Simulation summary

Calculations on the reaction Ir(EtCp)(chd)* → Ir(cyclo[C(CHCH3)CHCHCHCH])(chd)* + H* on Ir(211) precovered with 1.6 (EtCp) per nm² (1.82 nm² cell, chd: 1,3-cyclohexadiene) with rev-vdW-DF2 (remark: this method missed its lab check on clean surfaces' barriers; it binds differently on the clean surface; the clean surface's value is doubtful) yield a TS energy shift, covered minus clean surface, gas-referenced of 2.42 eV.